Computed values

We ran DFT (PBEsol) on TlAgCdSe2 in P2/m and found that its mean linear thermal expansion coefficient at 300 K (full QHA, PBEsol) is 33.5 ppm/°C and its degree of compensation of positive thermal expansion by NTE modes at T = 300 K, calculated with PBEsol is 3 %.
We ran DFT (PBEsol) on orthorhombic BaSiN2 in Cmce and found that its mean linear thermal expansion coefficient at 300 K (full QHA, PBEsol) is 9.0 ppm/°C and its degree of compensation of positive thermal expansion by NTE modes at T = 300 K, calculated with PBEsol is 3 %.
We ran PBEsol, fully quasi-harmonic on trigonal LiCo(CO3)2 in P-31c and found that its mean linear thermal expansion coefficient at 300 K (full QHA, PBEsol) is 20.7 ppm/°C.
We ran PBEsol, fully quasi-harmonic on rhombohedral Rh4Pt2Al7 in R-3m and found that its mean linear thermal expansion coefficient at 300 K (full QHA, PBEsol) is 9.5 ppm/°C.
We ran PBEsol, fully quasi-harmonic on RbNaBe2F6 in P21 and found that its mean linear thermal expansion coefficient at 300 K (full QHA, PBEsol) is 31.7 ppm/°C.
When orthorhombic ScPtGe in Pnma is calculated with PBEsol, fully quasi-harmonic, the mean linear thermal expansion coefficient at 300 K (full QHA, PBEsol) is 9.9 ppm/°C.
We ran PBEsol, fully quasi-harmonic on tetragonal CaRuGe in P4/nmm and found that its mean linear thermal expansion coefficient at 300 K (full QHA, PBEsol) is 9.7 ppm/°C.
When monoclinic RbLuF4 in P2_1/m is calculated with DFT (PBEsol), the mean linear thermal expansion coefficient at 300 K (full QHA, PBEsol) is 23.9 ppm/°C and the fraction of the positive contribution to thermal expansion canceled by modes with negative Grüneisen parameters at 300 K (PBEsol) is 0.0 %.
When cubic Pa3ZrS4 in Pm-3m is calculated with PBEsol, fully quasi-harmonic, the mean linear thermal expansion coefficient at 300 K (full QHA, PBEsol) is 7.9 ppm/°C.
When orthorhombic Ta3BN in Pnma is calculated with PBEsol, fully quasi-harmonic, the mean linear thermal expansion coefficient at 300 K (full QHA, PBEsol) is 5.3 ppm/°C.
We ran PBEsol, fully quasi-harmonic on cubic Cs2KRhF6 in Fm-3m and found that its mean linear thermal expansion coefficient at 300 K (full QHA, PBEsol) is 38.7 ppm/°C.
When monoclinic Li2LuYO4 in P2_1/m is calculated with DFT (PBEsol), the mean linear thermal expansion coefficient at 300 K (full QHA, PBEsol) is 10.4 ppm/°C and the fraction of the positive contribution to thermal expansion canceled by modes with negative Grüneisen parameters at 300 K (PBEsol) is 0.0 %.